Calculated properties

At the r²SCAN+rVV10//rev-vdW-DF2 level, TaH(NH3)Cp2 adsorbed on N-terminated ε-TaN(10-11) (remark: the same calculation in rev-vdW-DF2 missed its lab check; an adsorbate's ring lies on the surface, and has nearly left its metal) shows a formation energy (reference phases: Ta(s), CH₄(g), NH₃(g), H₂(g)) of 8.07 eV.
At the r²SCAN+rVV10//rev-vdW-DF2 level, CF3 adsorbed on Rh(100) (remark: the same calculation in rev-vdW-DF2 missed its lab check) shows a formation energy taking HF(g), CH₄(g) and H₂(g) as reference states of 1.97 eV.